First-principles data

[r2SCAN] SrAu2In (space group P63/mmc): density of states within about 0.2 eV of the Fermi energy = 0.439 states/eV per atom
[r2SCAN] Hf2Zr3C2N3 (space group Cm), neutral Zr vacancy (next to 3 C and 3 N), 30-atom cell: density of states within about 0.4 eV of the Fermi energy = 0.214 states/eV per atom
[PBEsol] S4 Te1 Zr1, neutral Te_Zr center in a sheet, cell size N_atoms = 36: theoretical maximum gap around the Fermi energy = 1.323 eV, theoretical electronic gap between occupied and empty levels = 1.323 eV
[HSE06] Ag1 In1 Te2 (space group Pna21), Zn_In center, substituted fraction x = 1/8: theoretical maximum gap around the Fermi energy = 1.044 eV, theoretical electronic gap between occupied and empty levels = 0.000 eV [lab value: undoped Ag1 In1 Te2 (chalcopyrite, I-42d): band gap 0.96 eV]
[OFR2] As2 W1 (space group C2/m), Te_As center (6-fold site), substituted fraction x = 1/24 (remark: doubtful: it includes the strain energy of another functional's geometry): ΔE_sub = 1.36 eV
[PBEsol+U] Bi2 Br2 Mg1 Mn1 S4 (space group C2/m), As_S center (4-fold site), substituted fraction x = 1/12 (remark: not the ground state): total spin magnetic moment of the cell = 14 μB, largest single-site spin moment (m_max) = 4.578 μB
[PBEsol] C5 Ta2 Zr3, (100)-cut slab, thickness ≈ 14 Å, indexed as {211} in the underlying cubic cell, Mo substituted for the outermost Ta: density of states within about 0.2 eV of the Fermi energy = 0.351 states/eV per atom
[r2SCAN] Ag4 Ca1 P2 (space group P42/mnm), (001) slab, film thickness 6.1 Å: mean nearest-neighbor separation = 2.537 Å, vertical distance between the film's topmost and bottommost nuclei = 4.645 Å, smallest interatomic separation = 2.459 Å
[PBEsol] Al1 C2 Hf4 Se1 (space group P-6m2): density of states within about 0.2 eV of the Fermi energy = 0.197 states/eV per atom, VRH shear modulus G = 118.7 GPa, E_Hill = 283.8 GPa, elastic stiffness constant C11 = 310.8 GPa, elastic stiffness constant C12 = 71.34 GPa, elastic stiffness constant C13 = 86.53 GPa
[SG4] C6 Nb2 Si3 W1 (space group P3m1), neutral v_C center (site 5 of 6), cell size N_atoms = 48: density of states within about 0.4 eV of the Fermi energy = 0.314 states/eV per atom
[r2SCAN] Pt1 Rh5 (space group P-62m), neutral Rh_Pt center, cell size N_atoms = 36: density of states within about 0.4 eV of the Fermi energy = 1.688 states/eV per atom
[r2SCAN] Hf4 P5 (space group I4/m): formation energy from the elements = -1.23 eV/atom
[r2SCAN] O6 Sc1 Sr2 Zr1 (space group P21/c), neutral v_Zr center, cell size N_atoms = 40: density of states within about 0.4 eV of the Fermi energy = 0.992 states/eV per atom
[PET-OMat-S (machine-learned potential)] Al4 Co4 Ir2 Ni1 Pt1 Ti4 (space group I-42m): B0 = 176 GPa
[r2SCAN] 2H delafossite YCuO₂, substitutional Mn impurity at the Y site, 1 in every 8 substituted: total spin magnetic moment of the cell = 4 μB, largest single-site spin moment (m_max) = 3.942 μB
[PBEsol+SOC] Ca1 Mn1 Ni1 P2 (space group I-4m2), (100) slab, film thickness 3.8 Å: workfunction = 3.47 eV
[PBEsol] Ag1 Au1 La4 Ni8 Sb6 (space group I-42m): density of states within about 0.4 eV of the Fermi energy = 0.574 states/eV per atom, enthalpy of mixing ΔH_mix from the P-4m2 end members La2Ni4AuSb3 and La2Ni4AgSb3 = -0.514 meV atom⁻¹
[DD-PBE0] H2 O5 S1 Zn1 (space group C2/c), neutral v_O center (next to 1 H and 1 S), cell size N_atoms = 36: theoretical maximum gap around the Fermi energy = 7.440 eV, theoretical electronic gap between occupied and empty levels = 7.440 eV
[MACE-MPA-0 (machine-learned potential)] NbVI6 (space group P-31m), neutral I interstitial, 24-atom cell, from the pure elements (remark: doubtful: it includes the strain energy of another functional's geometry): energy of formation = 2.39 eV
[PBEsol+DMFT] 2H-CrS2: max. long-lived d moment (PM state) = 0.000 μB, largest equal-time local magnetic moment of any d shell = 1.920 μB
[PBEsol] As2 Ba1 O8 Pt1 (space group C2/m), neutral v_O center (site 2 of 3), cell size N_atoms = 36: theoretical maximum gap around the Fermi energy = 1.496 eV, theoretical electronic gap between occupied and empty levels = 1.496 eV
[HSEsol] ordered HfGe0.5Si0.5O4 (space group Cmm2), Er_Hf center (site 1 of 2), substituted fraction x = 1/8 (remark: doubtful): theoretical maximum gap around the Fermi energy = 4.107 eV
[r2SCAN+D3(BJ)] ordered WS1.5Te0.5 (space group C2/m): unit cell dimension a = 26.40 Å, lattice parameter b = 3.257 Å, cell length c = 5.601 Å, crystal density = 8.276 g/cm^3, mean nearest-neighbor separation = 2.453 Å, β angle of the conventional unit cell = 99.76 °
[r2SCAN] Al5 Fe1 (space group Pmma), (001) slab, film thickness 6.9 Å: mean nearest-neighbor separation = 2.526 Å, vertical distance between the film's topmost and bottommost nuclei = 5.887 Å, smallest interatomic separation = 2.466 Å
[r2SCAN+SOC] Cr3 Si1 Zr2 (space group P63/mmc), neutral v_Si center, relative to the pure elements, supercell of 36 atoms (remark: doubtful: it includes the strain energy of another functional's geometry): energy of formation = 4.92 eV
[HSEsol] rutile RuO2, (110) slab, film thickness 9.5 Å: theoretical bandgap energy = 0.00 eV [lab value: bulk RuO2 (rutile, P42/mnm): band gap 0 eV (metallic, no gap)]
[HSE06] Cd2 Mg1 Se2 Te1 (space group P3m1), (11-20) slab, film thickness 6.6 Å: theoretical lowest direct band-gap energy E_dir = 2.591 eV
[r2SCAN] Br1 Ca1 I2 K1 (space group P21/m), (100) slab, film thickness 17.5 Å: surface energy σ = 0.18 J m-2
[MS0] Cs1 F6 Rb2 Sc1 (space group Fm-3m) (remark: doubtful: the cell and its end members may not have kept one structure): enthalpy of mixing ΔH_mix from the Fm-3m end members Cs3ScF6 and Rb3ScF6 = 47.84 meV atom⁻¹
[HSEsol] RhCoPt2 (space group R-3m), (11-20) surface, 4.0 Å film: theoretical bandgap energy = 0.00 eV
[r2SCAN+D3(BJ)-ATM] orthorhombic InVO4, Pd_V center, substituted fraction x = 1/6: total spin magnetic moment of the cell = 1 μB, largest single-site spin moment (m_max) = 0.358 μB
[r2SCAN] Cu1 Ru2 Sc3 (space group P4/mmm): unit cell dimension a = 3.237 Å, cell length c = 9.470 Å